Relaxed structures from a DFT study of the recoil ejection of Br from the surface of initially bare monoclinic HfO2(-111), then modified (added HBr: 0.8 per nm²)

They can include metastable forms, forms that only their symmetry keeps from distorting, and reference structures, such as a clean host or a free molecule. Many lattices were held, and may come from another functional. Learned potentials proposed many of the starting structures, and made any amorphous part.

A slab (1 Br, 1 H, 36 Hf and 72 O atoms), relaxed in r2SCAN with the first 36 atoms held:
110
Lattice="11.8704 0 0 -4.9449 11.0328 0 0 0 23.9" pbc="T T F"
O 7.925 3.174 2
O 2.319 6.852 2
O -3.286 10.529 2
O 10.59 0.415 2.448
O 4.985 4.093 2.448
O -0.62 7.771 2.448
O 4.385 0.5 2.553
O -1.22 4.177 2.553
O 5.045 7.855 2.553
O 8.164 0.628 2.949
Hf 9.442 2.306 2.904
O 2.559 4.306 2.949
Hf 3.837 5.984 2.904
O -3.046 7.983 2.949
Hf -1.768 9.662 2.904
O 1.771 1.988 3.136
O 8.036 5.665 3.136
O 2.431 9.343 3.136
Hf 3.791 2.556 3.16
Hf -1.815 6.234 3.16
Hf 4.451 9.911 3.16
Hf 6.25 0.095 3.445
Hf 0.579 0.316 3.425
Hf 0.645 3.773 3.445
Hf 6.844 3.994 3.425
Hf 6.91 7.45 3.445
Hf 1.239 7.671 3.425
O 5.826 2.099 3.943
O 0.221 5.776 3.943
O 6.486 9.454 3.943
O -0.571 2.208 4.154
O 5.695 5.886 4.154
O 0.089 9.564 4.154
O 8.513 3.061 4.492
O 2.908 6.738 4.492
O -2.697 10.416 4.492
O 3.734 2.9 5.128
O -1.863 6.582 5.115
O 4.399 10.244 5.123
O 6.638 0.172 5.492
O 1.035 3.854 5.491
O 7.293 7.54 5.489
O 0.229 0.268 5.722
O 6.491 3.948 5.73
O 0.888 7.625 5.729
Hf 5.479 2.035 6.018
Hf -0.103 5.698 6.03
Hf 6.143 9.376 6.023
O 4.218 0.429 6.183
O -1.385 4.106 6.172
O 4.873 7.784 6.2
Hf -0.285 2.245 6.261
Hf 5.978 5.928 6.279
Hf 0.366 9.598 6.27
Hf 8.546 3.55 6.488
Hf 2.931 7.176 6.487
Hf -2.671 10.905 6.479
O 9.644 1.675 6.558
O 4.046 5.348 6.563
O -1.558 9.031 6.584
Hf 8.383 0.098 6.715
Hf -2.837 7.432 6.716
Hf 2.755 3.774 6.761
O 1.765 1.845 7.036
O 8.027 5.525 7.026
O 2.437 9.176 7.041
O 7.224 1.925 7.254
O 1.628 5.601 7.266
O -3.984 9.288 7.261
O 4.508 2.88 7.627
O -1.14 6.523 7.592
O 5.186 10.256 7.616
O -0.262 2.731 8.259
O 6.031 6.436 8.282
O 0.452 10.139 8.28
O 8.839 3.564 8.587
O 3.231 7.256 8.627
O -2.346 10.924 8.584
O 8.033 0 8.791
O 2.408 3.707 8.848
O -3.152 7.383 8.817
Hf 2.172 9.07 9.194
Hf 1.4 1.831 9.333
Hf 7.621 1.995 9.299
Hf 7.681 5.466 9.327
O 0.81 7.549 9.318
Hf -3.6 9.366 9.306
Hf 2.034 5.718 9.447
Hf -1.129 6.904 9.54
O 0.249 0.134 9.575
Hf 4.501 3.219 9.582
O 6.519 3.768 9.598
Hf 5.156 10.604 9.575
Hf -1.192 3.51 9.831
O 0.081 5.188 9.759
Hf -0.6 10.863 9.777
O 5.73 1.423 9.857
Hf 5.092 7.136 9.902
O 6.388 8.852 9.856
O 4.057 5.195 10.016
O 9.486 1.602 10.176
O -1.709 9.019 10.207
O 3.965 9.086 10.231
O 3.278 1.665 10.272
O -2.333 5.362 10.279
O 0.32 2.639 10.742
O 6.633 6.285 10.762
O 1.004 9.9 10.818
H 0.942 9.258 11.541
Br 2.318 6.788 11.932

A slab (1 Br, 1 H, 36 Hf and 72 O atoms), relaxed in PBEsol with the first 36 atoms held:
110
Lattice="11.8704 0 0 -4.9449 11.0328 0 0 0 23.9" pbc="T T F"
O 7.925 3.174 2
O 2.319 6.852 2
O -3.286 10.529 2
O 10.59 0.415 2.448
O 4.985 4.093 2.448
O -0.62 7.771 2.448
O 4.385 0.5 2.553
O -1.22 4.177 2.553
O 5.045 7.855 2.553
O 8.164 0.628 2.949
Hf 9.442 2.306 2.904
O 2.559 4.306 2.949
Hf 3.837 5.984 2.904
O -3.046 7.983 2.949
Hf -1.768 9.662 2.904
O 1.771 1.988 3.136
O 8.036 5.665 3.136
O 2.431 9.343 3.136
Hf 3.791 2.556 3.16
Hf -1.815 6.234 3.16
Hf 4.451 9.911 3.16
Hf 6.25 0.095 3.445
Hf 0.579 0.316 3.425
Hf 0.645 3.773 3.445
Hf 6.844 3.994 3.425
Hf 6.91 7.45 3.445
Hf 1.239 7.671 3.425
O 5.826 2.099 3.943
O 0.221 5.776 3.943
O 6.486 9.454 3.943
O -0.571 2.208 4.154
O 5.695 5.886 4.154
O 0.089 9.564 4.154
O 8.513 3.061 4.492
O 2.908 6.738 4.492
O -2.697 10.416 4.492
O 3.732 2.896 5.125
O -1.866 6.579 5.113
O 4.394 10.241 5.12
O 6.635 0.174 5.488
O 1.033 3.853 5.486
O 7.291 7.54 5.485
O 0.231 0.268 5.71
O 6.493 3.946 5.721
O 0.889 7.624 5.721
Hf 5.48 2.029 6.008
Hf -0.106 5.694 6.019
Hf 6.14 9.371 6.012
O 4.214 0.429 6.178
O -1.389 4.106 6.165
O 4.87 7.783 6.19
Hf -0.283 2.247 6.25
Hf 5.98 5.93 6.27
Hf 0.369 9.6 6.262
Hf 8.54 3.549 6.484
Hf 2.925 7.177 6.482
Hf -2.677 10.902 6.473
O 9.645 1.677 6.555
O 4.046 5.349 6.56
O -1.559 9.034 6.58
Hf 8.382 0.101 6.713
Hf -2.839 7.437 6.712
Hf 2.756 3.778 6.753
O 1.76 1.843 7.033
O 8.024 5.525 7.023
O 2.434 9.178 7.034
O 7.226 1.922 7.244
O -3.985 9.287 7.25
O 1.626 5.598 7.254
O 4.509 2.884 7.607
O -1.139 6.527 7.577
O 5.185 10.261 7.598
O -0.259 2.744 8.241
O 6.029 6.438 8.266
O 0.453 10.14 8.265
O 8.831 3.565 8.579
O 3.231 7.253 8.606
O -2.355 10.925 8.576
O 2.409 3.701 8.83
O -3.156 7.379 8.803
O 3.087 11.027 8.784
Hf 2.171 9.061 9.18
Hf 1.399 1.822 9.305
Hf 7.623 1.994 9.285
Hf 7.676 5.46 9.305
O 0.808 7.541 9.294
Hf -3.6 9.363 9.289
Hf 2.036 5.714 9.419
Hf -1.132 6.903 9.521
O 0.245 0.127 9.56
Hf 4.498 3.212 9.559
O 6.515 3.762 9.593
Hf 5.154 10.6 9.554
O 5.726 1.418 9.83
Hf -1.191 3.507 9.813
O 0.085 5.186 9.757
O 6.386 8.846 9.831
Hf -0.6 10.858 9.758
Hf 5.083 7.131 9.885
O 4.055 5.191 9.993
O 9.49 1.6 10.152
O 3.279 1.66 10.242
O -2.332 5.36 10.25
O -1.702 9.01 10.178
O 3.97 9.077 10.204
O 0.316 2.624 10.72
O 6.626 6.277 10.742
O 1 9.892 10.794
H 0.953 9.231 11.518
Br 2.344 6.827 11.864

A slab (1 Br, 1 H, 36 Hf and 72 O atoms), relaxed in RPBE with the first 36 atoms held:
110
Lattice="11.8704 0 0 -4.9449 11.0328 0 0 0 23.9" pbc="T T F"
O 7.925 3.174 2
O 2.319 6.852 2
O -3.286 10.529 2
O 10.59 0.415 2.448
O 4.985 4.093 2.448
O -0.62 7.771 2.448
O 4.385 0.5 2.553
O -1.22 4.177 2.553
O 5.045 7.855 2.553
O 8.164 0.628 2.949
Hf 9.442 2.306 2.904
O 2.559 4.306 2.949
Hf 3.837 5.984 2.904
O -3.046 7.983 2.949
Hf -1.768 9.662 2.904
O 1.771 1.988 3.136
O 8.036 5.665 3.136
O 2.431 9.343 3.136
Hf 3.791 2.556 3.16
Hf -1.815 6.234 3.16
Hf 4.451 9.911 3.16
Hf 6.25 0.095 3.445
Hf 0.579 0.316 3.425
Hf 0.645 3.773 3.445
Hf 6.844 3.994 3.425
Hf 6.91 7.45 3.445
Hf 1.239 7.671 3.425
O 5.826 2.099 3.943
O 0.221 5.776 3.943
O 6.486 9.454 3.943
O -0.571 2.208 4.154
O 5.695 5.886 4.154
O 0.089 9.564 4.154
O 8.513 3.061 4.492
O 2.908 6.738 4.492
O -2.697 10.416 4.492
O 3.721 2.89 5.172
O -1.877 6.569 5.156
O 4.382 10.223 5.167
O 6.641 0.168 5.533
O 1.037 3.85 5.529
O 7.294 7.542 5.528
O 0.227 0.26 5.772
O 6.49 3.939 5.779
O 0.889 7.621 5.772
Hf 5.466 2.038 6.066
Hf -0.108 5.697 6.076
Hf 6.136 9.375 6.071
O 4.21 0.421 6.263
Hf -0.281 2.248 6.33
O -1.39 4.095 6.262
Hf 5.984 5.93 6.345
O 4.868 7.772 6.295
Hf 0.368 9.602 6.332
Hf 8.529 3.521 6.544
Hf 2.912 7.142 6.546
Hf -2.687 10.879 6.535
O 9.634 1.658 6.588
O 4.043 5.333 6.61
O -1.568 9.023 6.616
Hf 8.38 0.072 6.803
Hf -2.836 7.409 6.8
Hf 2.747 3.757 6.856
O 1.754 1.834 7.124
O 8.02 5.512 7.106
O 2.42 9.153 7.149
O 7.207 1.902 7.354
O 1.61 5.582 7.35
O -3.999 9.266 7.361
O 4.519 2.875 7.735
O -1.115 6.532 7.693
O 5.195 10.244 7.725
O -0.311 2.638 8.393
O 6 6.356 8.414
O 0.4 10.063 8.408
O 8.822 3.545 8.694
O -2.364 10.907 8.694
O 3.207 7.222 8.762
O -3.156 7.35 8.94
O 3.086 11.004 8.916
O 2.403 3.687 8.978
Hf 2.15 9.045 9.335
Hf 7.611 1.973 9.441
Hf -3.608 9.345 9.447
Hf 1.377 1.803 9.495
Hf 7.665 5.431 9.488
O 0.803 7.52 9.587
Hf 4.482 3.18 9.731
Hf 2.025 5.693 9.66
Hf -1.147 6.856 9.686
Hf 5.134 10.561 9.726
O 0.237 0.097 9.816
O 6.514 3.732 9.834
O 0.05 5.131 9.849
Hf -0.627 10.822 9.941
O 5.706 1.381 9.979
Hf -1.221 3.458 9.994
O 6.361 8.807 9.972
Hf 5.087 7.091 10.056
O 4.042 5.164 10.241
O 9.441 1.577 10.391
O -1.759 9.005 10.419
O 3.925 9.049 10.441
O 3.253 1.635 10.474
O -2.354 5.328 10.484
O 0.314 2.622 10.93
O 6.64 6.269 10.949
O 1.003 9.904 11.018
H 0.92 9.251 11.739
Br 2.138 6.528 12.251
